DFT results

compound  space group  method  result
IrMnO6Pb  #163  r2SCAN  mean spins with what they induce (Mn) 2.69 μB; mean spins with what they induce (Ir) 2.49 μB
AgCuO4Rh  #74  r2SCAN  mean spins with what they induce (Cu) 0.28 μB; mean spins with what they induce (Rh) 1.24 μB
CrGeO4  #65  r2SCAN  mean spins with what they induce (Cr) 2 μB
AgBr8Cu2K3  #164  r2SCAN  mean spins with what they induce (Cu) 0.57 μB